Within r²SCAN, an O atom (bonded to 1 In and 2 Zn; to 2 In and 1 Zn without the defect; 3.67 Å from the defect) at interstitial H (charge -1; as a hydroxyl; nearest metals In at 2.5 Å, Zn at 2.5 Å, Zn at 2.6 Å, Zn at 2.6 Å and Zn at 2.7 Å) in amorphous ternary oxide containing indium and zinc in a mole ratio of 1 to 3 (remark: not checked against measurements; a learned potential made the glass; it may ionize in a larger cell; metals trap two of the electrons, and in HSE06 such forms are almost never as stable as charge +1; includes a lasting rearrangement of the glass; without the cell's charged background, about 0.2 eV higher per unit of positive charge; with the core hole its sign may differ) is found to have a ΔE_B(O 1s, initial state) with respect to the pristine-film O average of -0.59 eV and an O 1s BE shift (initial state only, same atom, defective minus pristine) of -0.42 eV. Within r²SCAN + T-matrix, a Zn interstitial defect in ZB gallium monoarsenide (charge state +1, 1 unpaired electron) (remark: not checked against measurements; the defect's scattering is probably a little low; a charged defect's resonance can depend on the cell's size; leaves out scattering by the defect's spin or reorientation) is found to have a lowest resonant phonon-scattering frequency, sharp or broad, from the scattering phase shifts of 3.7 THz. An O atom (bonded to 3 Ga at 1.87 to 1.92 Å) in amorphous In-Ga-Zn-O (In:Ga:Zn = 2:3:1) (quenched sample no. 8, free of defects) was studied in HSE06 on r²SCAN geometries (remark: such values missed their lab check; a learned potential made the glass), where its ¹⁷O NMR quadrupolar coupling parameter C_Q equals 5.74 MHz. transfer of an H atom from adsorbed Mo((CH3)3CN)2(N(CH3)2)2 to the Mo(110) surface, giving Mo((CH3)3CN)2(CH3NCH2)(N(CH3)2)* + H*, with 24.0 B atoms per nm² already adsorbed (simulation cell of 1.75 nm² in the surface plane) was studied in rev-vdW-DF2 (remark: this method missed its lab check on clean surfaces' barriers; the search may have missed a lower arrangement of the layer; the products may have a lower form, or attract), where its E_a,rev (from separately adsorbed products) equals 0.90 eV. gaseous PtBr(CO) (name: bromo(carbonyl)platinum) was studied in G0W0@ωB97X-D3(BJ)//ωB97X-D3(BJ) (remark: not checked against measurements), where its E_B of occupied level 1 (numbered from the HOMO, degenerate levels grouped) equals 9.7 eV, its E_B of occupied level 2 (numbered from the HOMO, degenerate levels grouped) equals 10.4 eV, its E_B of occupied level 3 (numbered from the HOMO, degenerate levels grouped) equals 10.7 eV, its E_B of occupied level 4 (numbered from the HOMO, degenerate levels grouped) equals 11.2 eV, its E_B of occupied level 5 (numbered from the HOMO, degenerate levels grouped) equals 11.6 eV and its E_B of occupied level 6 (numbered from the HOMO, degenerate levels grouped) equals 11.9 eV. Within r²SCAN, a Ga atom (bonded to 4 O at 1.82 to 1.83 Å) in amorphous In-Ga-Zn-O (In:Ga:Zn = 3:2:1) (quenched sample no. 8, free of defects) (remark: such values missed their lab check; a learned potential made the glass) is found to have a ⁷¹Ga quadrupolar coupling constant C_Q of 10.0 MHz and a η (EFG) of 0.09. the reaction Ru(cymene)(tmm)* → Ru(cymene)* + tmm* on Ru(0001) precovered with 10.1 H per nm² (1.59 nm² cell, cymene: p-cymene, tmm: trimethylenemethane) was studied in harmonic transition-state theory on rev-vdW-DF2 (remark: this method missed its lab check on clean surfaces' barriers; the search may have missed a lower arrangement of the layer; the path may rise further; only an estimate, as no saddle converged; may be too fast, as any rise to the separated fragments isn't counted), where its log10(k_1/s⁻¹), forward step, T = 200 °C equals 10.3, its log10(k_1/s⁻¹), forward step, T = 300 °C equals 10.8 and its log10(k_1/s⁻¹), forward step, T = 400 °C equals 11.1. Within rev-vdW-DF2, SiH3N(CH3)2* → SiH2N(CH3)2* + H* on the Si-terminated NiSi2(111) surface with 1.7 PF3/nm² preadsorbed (simulation cell of 1.15 nm² in the surface plane) (remark: this method missed its lab check on clean surfaces' barriers; the barrier may be too high, as the path starts above the reactants' lowest state; the saddle has no imaginary mode on a rigid slab) is found to have a transition-state destabilisation relative to the clean surface, both energies referenced to the gas (positive = less stable) of -0.14 eV. Within RPBE//r²SCAN+rVV10, the etch step (*O)SiF3 + HF(g) + NH3(g) → *OH + NH3(g) + SiF4(g) (HF breaking the last Si-O back bond, with NH3 as the proton's relay; once the site has reacted with 2 HF) on amorphous SiO2 surface with 4.1 OH nm⁻² (site with one Si atom initially bonded to three F (1.57, 1.57, 1.57 Å) and one O (1.59 Å), 1.45 nm² surface cell) (remark: r2SCAN+rVV10 missed its lab check on barriers; a higher saddle may lie on the way; a lower path may exist; one patch of a glass that a learned potential made; one site of one small amorphous model; the saddle covers only a later part of the step; the saddle may be that of another motion; the surface is metastable, as it has a lower form) is found to have an intrinsic activation energy (relative to the adsorbed reactant) of 0.74 eV and an overall barrier including desorption (largest rise from any state to a later one) of 0.84 eV. Within r²SCAN, an O atom (of a hydroxyl; neighbours Ga at 1.91 Å (which has 4 O), Zn at 1.93 Å (3 O); H at 0.994 Å; 0.99 Å from the defect) at two interstitial H from a split H2 (charge 0; as one H on metal and a hydroxyl; the metals nearest to either H are Zn at 1.6 Å, Ga at 2.5 Å, Zn at 2.5 Å, Ga at 3.2 Å and In at 3.7 Å) in low-density amorphous InGaZnO4 (4.75 g/cm³) (remark: not checked against measurements; a learned potential made the glass; with the core hole its sign may differ) is found to have a ΔE_B(O 1s, initial state) with respect to the pristine-film O average of 1.04 eV and an O 1s BE shift (initial state only, same atom, defective minus pristine) of 0.96 eV. Within r²SCAN-D4/SMD//B3LYP-D4, the aqueous cleavage of the Si-N bond of Si(NH2)F2-NHSiH3 (a cluster model of silicon nitride) by HF with H3PO4 (3 further explicit waters, etchant at 1 mol/L, its parts already together, associative path) (remark: this method missed its lab check; no saddle was found, so a constrained structure stands in for it) is found to have a relative Gibbs energy of TS1 (Si-O bond forming and H transfer, 25 °C, separated reactants taken as zero) of 33.5 kJ/mol. a rearranged form of hydroxylated tetragonal SrTiO3(001), SrO-ended, with OH that bridge two Sr and lattice OH, after replacing 6.6 OH per nm² by Cl (1.21 nm² cell) was studied in r²SCAN+rVV10 (remark: a rebuilt layer, which a real surface needn't reach), where its mean Bader charge before modification of surface Sr bonded to 3 Cl of the added atoms equals 1.63 e, its mean Bader charge of surface Sr bonded to 3 added Cl, after modification equals 1.62 e, its pre-modification average Sr–O back-bond distance (bonds that remain unbroken) at surface Sr sites that bind 3 added Cl equals 2.624 Å and its post-modification average Sr–O back-bond distance (unbroken bonds) at surface Sr sites with 3 added Cl equals 2.629 Å.